Computed values

DFT-r2SCAN gives hexagonal KZn(CO3)F [P-6c2] a longitudinal piezoelectric e constant maximised over direction of 0.10 C m⁻², a largest longitudinal piezoelectric modulus d of 1.8 pC/N, a highest piezoelectric d constant for shear deformation of 3.5 pC/N, an absolute value of the hydrostatic piezoelectric modulus dh of 0.0 pC/N, a maximum longitudinal piezoelectric voltage coefficient of 30.5 mV m/N and a largest electromechanical coupling k_t² of 0.2 %.